Bi12TiO20 [I23] was studied in HSE06, where its calculated minimum direct band gap equals 4.00 eV, its calculated SOC-corrected band gap equals 3.30 eV, its ρ equals 8.90 g/cm^3 and its ΔE vs. competing phases equals 0 meV atom⁻¹. In experiments on it, the band gap is 3.1 eV (sillenite, single crystal) and the density is 9.074 g/cm³.